HSE06 ΔSCF on r2SCAN+rVV10 geometries gives a C atom (in CH3AlCl; bonded to 3 H and Al) of reacted AlMe2Cl (split into CH3AlCl (on Ga and N) and CH3 (on Ga)) on bare GaN(10-10) (coverage 1.01 per nm²) (remark: its lab check passed, but had no case like this; other products may be lower) an E_B(C 1s) (adsorbate-free surface E_vac = 0, calibrated to one experimental line) of 288.40 eV. HSE06 ΔSCF on r2SCAN+rVV10 geometries gives a C atom (bonded to 3 H and C; one of 4 alike) of intact adsorbed Zr(NEtMe)4 on adsorbate-free Si(100) with buckled Si-Si dimers in a p(2×2) arrangement (surface concentration Γ = 0.42 nm⁻²) (remark: its lab check passed, but had no case like this; partly dissociated, with a bond stretched by over 18%) an E_B(C 1s) (adsorbate-free surface E_vac = 0, calibrated to one experimental line) of 290.25 eV. r2SCAN ΔSCF on r2SCAN+rVV10 geometries predicts that a C atom (in C2H5Zn; bonded to 3 H and C) of the adsorbed product of the step N-H* + ZnEt2 → N-ZnEt* + C2H6 on AlN(10-10), with one NH2 on each top Al and one H on each top N (coverage 1.08 per nm²) (remark: its lab check passed, but had no case like this; the product may have lower forms) has an E_B(C 1s) (adsorbate-free surface E_vac = 0, calibrated to one experimental line) of 289.18 eV. PBEsol ΔSCF on r2SCAN+rVV10 geometries gives a C atom (bonded to H and 2 C; one of 4 alike) of adsorbed MgCp2 (with a ligand detached from its metal) on bare, unpassivated (110) NiAl (surface concentration Γ = 1.08 nm⁻²) (remark: its lab check passed, but had no case like this; partly dissociated, with a bond stretched by over 18%) an E_B(C 1s) (E_F = 0, calibrated to one experimental line) of 283.99 eV. RPBE ΔSCF on r2SCAN+rVV10 geometries gives a C atom (bonded to 3 H and N; C-N 1.46 Å; one of 3 alike) of intact adsorbed Al(NMe2)3 on 0.25 ML O(fcc)/Ir(111)-(2×2) (surface concentration Γ = 0.98 nm⁻²) (remark: its lab check passed, but had no case like this) an E_B(C 1s) (E_F = 0, calibrated to one experimental line) of 285.39 eV. r2SCAN ΔSCF on r2SCAN+rVV10 geometries predicts that a C atom (in C5H5Mg; bonded to H, 2 C and Mg; one of 5 alike) of the adsorbed product of the step O-H* + MgCp2 → O-Mg(C5H5)* + CpH on hydroxylated monoclinic HfO2(001), with 7.6 bridging OH per nm² (coverage 0.95 per nm²) (remark: its lab check passed, but had no case like this; the product may have lower forms) has an E_B(C 1s) (adsorbate-free surface E_vac = 0, calibrated to one experimental line) of 288.83 eV. PBEsol ΔSCF on r2SCAN+rVV10 geometries predicts that a C atom (in C3H7O; bonded to H, O and 2 C) of reacted Ti(OiPr)4 (split into C9H21O3Ti (on O and Zr) and C3H7O (on Zr)) on bare (1̄11) surface of monoclinic ZrO₂ (surface concentration Γ = 0.56 nm⁻²) (remark: its lab check passed, but had no case like this; other products may be lower) has an E_B(C 1s) (adsorbate-free surface E_vac = 0, calibrated to one experimental line) of 291.13 eV. HSE06 ΔSCF on r2SCAN+rVV10 geometries gives a C atom (in C4F5; bonded to F and 2 C, and to N of the surface) of reacted octafluorocyclobutane (split into C4F5 (on N and Si) and 3 × F (on Si)) on clean β-Si₃N₄(0001) slab (surface concentration Γ = 0.67 nm⁻²) (remark: its lab check passed, but had no case like this; the surface is metastable, as it has a lower form; other products may be lower) an E_B(C 1s) (adsorbate-free surface E_vac = 0, calibrated to one experimental line) of 295.25 eV. PBEsol ΔSCF on r2SCAN+rVV10 geometries gives a C atom (in C2H5Zn; bonded to 3 H and C) of the adsorbed product of the step ZnEt2 → ZnEt* + Et* on pristine Ag(111) (surface concentration Γ = 0.87 nm⁻²) (remark: its lab check passed, but had no case like this; the product may have lower forms; a charge-transfer final state, so the main line may lie higher) an E_B(C 1s) (E_F = 0, calibrated to one experimental line) of 284.44 eV. PBEsol ΔSCF on r2SCAN+rVV10 geometries predicts that a C atom (in a molecule with no bond to the surface; bonded to 4 C; one of 2 alike) of intact adsorbed 2,2,6,6-tetramethyl-3,5-heptanedione (enol) on (101) face of alpha-cristobalite SiO₂ with 2.4 O-bound trimethylsilyl groups and 2.4 OH groups per square nanometre (surface concentration Γ = 0.61 nm⁻²) (remark: its lab check passed, but had no case like this; one of several forms of this termination) has an E_B(C 1s) (adsorbate-free surface E_vac = 0, calibrated to one experimental line) of 290.57 eV. PBEsol ΔSCF on r2SCAN+rVV10 geometries predicts that a C atom (bonded to O and 2 C, and to Ge of the surface) of intact adsorbed hexafluoroacetylacetone (enol) on adsorbate-free Ge(100) with buckled Ge-Ge dimers in a p(2×2) arrangement (surface concentration Γ = 0.78 nm⁻²) (remark: its lab check passed, but had no case like this) has an E_B(C 1s) (adsorbate-free surface E_vac = 0, calibrated to one experimental line) of 290.88 eV. r2SCAN ΔSCF on r2SCAN+rVV10 geometries gives a C atom (bonded to N and 5 Ta of the surface) of reacted CF (split into C (on N and Ta) and F (on Ta)) on bare, distorted (100) surface of cubic TaN (surface concentration Γ = 0.65 nm⁻²) (remark: its lab check passed, but had no case like this; the thin slab distorts; the surface is metastable, as it has a lower form; the slab is probably too thin, so it may be 0.4 eV off; other products may be lower) an E_B(C 1s) (E_F = 0, calibrated to one experimental line) of 284.20 eV. r2SCAN ΔSCF on r2SCAN+rVV10 geometries gives a C atom (in C2H5Zn; bonded to 2 H, C and Zn) of the adsorbed product of the step ZnEt2 → ZnEt* + Et* on 0.5 ML O(3-fold hollow)/W(110)-(2×1) (surface concentration Γ = 0.88 nm⁻²) (remark: its lab check passed, but had no case like this; the product may have lower forms) an E_B(C 1s) (E_F = 0, calibrated to one experimental line) of 283.14 eV. r2SCAN ΔSCF on r2SCAN+rVV10 geometries gives a C atom (bonded to 3 H and N; one of 8 alike) of intact adsorbed Zr(NMe2)4 on amorphous Al₂O₃ with a surface OH density of 7.2 nm⁻² (surface concentration Γ = 0.45 nm⁻²) (remark: its lab check passed, but had no case like this; one small patch, and a learned potential made the glass; the surface is metastable, as it has a lower form; at best metastable, as a reacted form is lower) an E_B(C 1s) (adsorbate-free surface E_vac = 0, calibrated to one experimental line) of 290.48 eV. RPBE ΔSCF on r2SCAN+rVV10 geometries gives a C atom (bonded to O and 2 C; one of 2 alike) of intact adsorbed 2,2,6,6-tetramethyl-3,5-heptanedione (enol) on Ru(0001), with a quarter layer of O in hcp hollows (2×2) (coverage 0.57 per nm²) (remark: its lab check passed, but had no case like this) an E_B(C 1s) (E_F = 0, calibrated to one experimental line) of 285.49 eV. PBEsol ΔSCF on r2SCAN+rVV10 geometries predicts that a C atom (bonded to 2 H, C and S) of intact adsorbed EtSH on bare Pt(111) (coverage 0.94 per nm²) (remark: its lab check passed, but had no case like this) has an E_B(C 1s) (E_F = 0, calibrated to one experimental line) of 284.84 eV.